Calculated properties

formula & space group & case & functional & remark & result \\
\hline
3C-carborundum & F$\bar{4}$3m & Ir on the Si site, 3C polytype, charge 0, spin 1/2, about Cs symmetry, nucleus: C with 4 Si at 1.88 to 1.89 Å, 4.77 Å from the atom with the most spin, mean of 2 alike, the 3rd highest in isotropic coupling's size of 4 such & r2SCAN on HSE06 geometries & probably depends on the cell's size; in a test radical the isotropic part was over 25% off the all-electron value & carbon-13 contact hyperfine coupling 12.5 MHz; axial component b of the carbon-13 hyperfine tensor (A∥ = a + 2b) 0.59 MHz \\
C & Fd-3m & Ag on C's site, charge -2, spin 1/2, about Cs symmetry, nucleus: C with 4 C at 1.52 to 1.55 Å, 2.32 Å from the atom with the most spin, mean of 2 alike & HSE06 & - & carbon-13 contact hyperfine coupling 33.7 MHz; axial component b of the carbon-13 hyperfine tensor (A∥ = a + 2b) 3.24 MHz; net spin within the atom's Voronoi cell 0.028 electrons; PAW-sphere s spin population of the atom 0.005 electrons; net p-electron spin within the atom's projector augmented-wave sphere 0.016 electrons \\